DFT results

Within DFT-PBEsol, a (001) film of ZrTiSn (about 8 Å thick (on the ordered crystal's own axes), with Si for the outermost Sn) is found to have a theoretical band gap of 0.0 eV.
Within DFT-r2SCAN, a Pb atom occupying an In lattice site (site 1 of 2) in Al1 In1 N3 Sc1 (P3m1) (substituted fraction x = 1/6) is found to have a lattice constant a of 3.402 Å, a lattice constant c of 16.32 Å, a mean distance from the doped site to its 4 nearest neighbours of 2.267 Å and a change in volume per atom of 1.232 %.
A neutral Ca vacancy in CaZnSi2N4 (I-4) (40-atom cell, from the pure elements) was studied in PET-OMat-S (machine-learned potential), where its formation energy equals 5.6 eV.
Mg1 Pt2 W1 (P4/mmm) was studied in optB86b-vdW, where its density of states within about 0.4 eV of the Fermi level equals 0.509 states/eV per atom.
Within DFT-r2SCAN, the (11-20) surface of SnHgS2 (P-3m1) (9.1 Å film) is found to have an electron affinity of 4.7 eV.
Within DFT-PBEsol, B3 C1 Ca4 Ru4 (I4mm) is found to have a density of states within about 0.4 eV of the Fermi level of 0.583 states/eV per atom, a shear modulus (Hill average) of 29.85 GPa, a Young's modulus (Hill average) of 73.10 GPa, a highest zone-centre vibration of the computed cell of 706.5 cm⁻¹ and an energy of mixing from CaRuB and CaRuC in the P4/nmm structure of -4.293 meV/atom.
Within DFT-HSE06, As1 Cd4 Na4 P3 (P-43m) is found to have a theoretical band gap of 0.7 eV.
Within DFT (LDA), Co1 Si3 Zr1 (Cmmm) is found to have a density of states within about 0.4 eV of the Fermi level of 0.330 states/eV per atom.
A (100)-oriented surface of Cl5 Co1 La4 (C2/m) (16.0-Å-thick slab) was studied in DFT (LDA) (remark: doubtful: it includes the strain energy of another functional's geometry), where its surface energy equals 0.2 J/m².
Within r2SCAN+D3(BJ), Br substituting for S (site 1 of 8) in Hf2ZrNbS8 (P3m1) (1 in 32) is found to have a density of states within about 0.4 eV of the Fermi level of 0.296 states/eV per atom.
A neutral Na-on-Ag antisite in Na4Ag2PSb (Amm2) (32-atom cell, from the pure elements) was studied in DFT-HSE06 (remark: doubtful: it includes the strain energy of another functional's geometry), where its formation energy equals 0.4 eV.
A neutral vacancy on the Ti sublattice (site 3 of 4) in Sb2 Ti8 Zn1 (P-1) (supercell of 33 atoms) was studied in DFT-PBEsol (remark: doubtful: it relaxed to a cell whose proportions differ from the given one's by over 8%), where its density of states within about 0.4 eV of the Fermi level equals 1.160 states/eV per atom.
The (110) surface of Ta5Ru (P4/mmm) (11.3 Å film) was studied in BLYP (remark: doubtful: it includes the strain energy of another functional's geometry), where its surface energy equals 1.9 J/m².
A Ga atom occupying a B lattice site in B2 O6 Pt1 Sr1 (R-3) (substituted fraction x = 1/8) was studied in DFT-HSE06, where its substitution energy equals 2.7 eV.
MnAl6 (Cmcm) was studied in BEEF-vdW, where its density of states within about 0.4 eV of the Fermi level equals 0.353 states/eV per atom.
A (001)-oriented surface of Nb1 Ti2 (I4/mmm) (8.7-Å-thick slab) was studied in HISS, where its work function equals 3.4 eV.
Within DFT-PBEsol, Al1 As2 In2 N1 (P3m1) is found to have a bulk modulus of 74 GPa.
Ge2 P3 Sb1 Zn2 (C2) was studied in DFT-r2SCAN, where its volume equals 22 Å³ per atom.
A Ge atom occupying a Ga lattice site (site 2 of 5) in ordered In0.375Ga0.625P (Cm) (substituted fraction x = 1/15) was studied in DFT-HSE06, where its theoretical gap between filled and empty levels equals 0.000 eV.
Within DFT-HSE06, Al1 Fe6 Ir1 (C2/m) is found to have a theoretical band gap of 0.0 eV.
A P atom occupying an O lattice site (next to 2 Cu) in Sr2CuO3 (distrontium cuprate) (Immm) (substituted fraction x = 1/15) was studied in DFT-r2SCAN, where its density of states within about 0.4 eV of the Fermi level equals 0.207 states/eV per atom.
A (100)-oriented surface of orthorhombic lanthanum titanium trioxide (Pnma) (11.2-Å-thick slab) was studied in DFT-HSE06 (remark: doubtful: it includes the strain energy of another functional's geometry), where its surface energy equals 1.0 J/m².
A Bi atom occupying a Sb lattice site in Ag3 Sb1 Se3 (R-3) (substituted fraction x = 1/4) was studied in r2SCAN+rVV10+SOC (remark: doubtful: it includes the strain energy of another functional's geometry), where its substitution energy equals -0.2 eV.
Within DFT-r2SCAN, Al2 Ca3 Ga4 (C2/m) is found to have a theoretical band gap of 0.0 eV.
A Sb atom occupying a Se lattice site (site 2 of 2) in Pt1 Se1 Te1 (C2/m) (substituted fraction x = 1/12) was studied in DFT-r2SCAN, where its density of states within about 0.4 eV of the Fermi level equals 0.289 states/eV per atom.
Within rev-vdW-DF2, a (001)-oriented surface of Al1 Au1 S2 (C2/c) (14.6-Å-thick slab) is found to have an electron affinity of 4.3 eV.
Within DFT (LDA), a freestanding sheet of Cl2 O2 Os1 (I4/mmm) (1 layer thick) (remark: doubtful) is found to have a magnetic moment of 0.0 μB per atom.
The (110) surface of Ru4GeSi3 (P4/mmm) (10.4 Å film) was studied in DFT-PBEsol, where its surface energy equals 1.8 J/m².
Within r2SCAN+SOC, In3 Pd12 Sb1 (P4/mmm) is found to have a density of states within about 0.4 eV of the Fermi level of 0.589 states/eV per atom.
Within DFT-r2SCAN, a (11-20)-oriented surface of ordered Rb0.8K0.2H (R-3m) (4.1-Å-thick slab) is found to have a theoretical smallest direct gap of 2.934 eV.
A (100)-oriented surface of Al1 Ga2 La1 Mg1 (I-4m2) (6.5-Å-thick slab) was studied in r2SCAN+SOC, where its work function equals 4.1 eV.
A (001)-oriented surface of Mo1 Pd12 (Im-3) (7.3-Å-thick slab) was studied in PET-OMat-S (machine-learned potential), where its surface energy equals 1.5 J/m².